First-principles data

When aluminum indium gallium nitride (Al₃In₃Ga₂N₈) in Cm, monoclinic is calculated with DFT (LDA) (remark: doubtful: it includes the strain energy of another functional's geometry), the mixing energy relative to In₃GaN₄ and Al₃GaN₄ in the Pm structure is 57.24 meV atom⁻¹.